the reaction SiH3CH3* → SiH2CH3* + H* on Co/Si-terminated CoSi(100) precovered with 8.5 Cl per nm², 1.17 nm² cell by optB88-vdW//rev-vdW-DF2 (remark: the same calculation in rev-vdW-DF2 missed its lab check on clean surfaces' barriers; the surface itself rearranges; the layer rearranges into a higher form than its reference, and a lower one may exist) => reverse barrier height, E_b,rev, from products at infinite separation on the surface 0.52 eV
Ge-I, As–vacancy pair (E center) (As_Ge–Va_Ge), at the measured lattice, charge -2, spin 1/2, about Cs symmetry, nucleus: Ge with 3 Ge at 2.48 to 2.53 Å, with the most spin, mean of 2 alike by PBEsol on HSE06 geometries (remark: probably depends on the cell's size; sensitive to the k-mesh; the isotropic part lacks core polarization) => isotropic ⁷³Ge hyperfine constant -119 MHz, ⁷³Ge axial hyperfine parameter b (defined by A∥ = a + 2b) -4.20 MHz
SiH3 adsorbed on Si-terminated PtSi(011) (axes b < a < c) precovered with 5.1 F per nm², 1.58 nm² cell by optB88-vdW//rev-vdW-DF2 (remark: the same calculation in rev-vdW-DF2 missed its lab check on clean surfaces) => E_f (vs. SiH₄(g), H₂(g)) -0.40 eV, change in adsorption energy relative to the clean surface (positive = weaker binding) 0.51 eV
4H-SiC (P63mc), Mg on Si's site next to P on Si's site, 4H polytype, charge 0, spin 1/2, on the quasi-cubic site of Si and the quasi-cubic site of Si, about C1 symmetry, nucleus: Mg with 4 C at 2.06 to 2.19 Å, part of the defect, 2.19 Å from the atom with the most spin by r2SCAN on HSE06 geometries (remark: the isotropic part lacks core polarization) => ²⁵Mg isotropic hyperfine coupling constant 3.92 MHz, anisotropic ²⁵Mg hyperfine coupling constant b (A∥ = a + 2b) -3.03 MHz